## ordered Hg0.6Zn0.4S in Imm2
DFT-PBEsol results
compression modulus: 67 GPa

## Ta2VC3 in P4/mmm
PET-OMat-S (machine-learned potential) results
compression modulus: 307 GPa

## Ni2AuPb in Fm-3m
BEEF-vdW results
compression modulus: 104 GPa

## Zn2GeSiSb2As2 in C2
MACE-MPA-0 (machine-learned potential) results
compression modulus: 55 GPa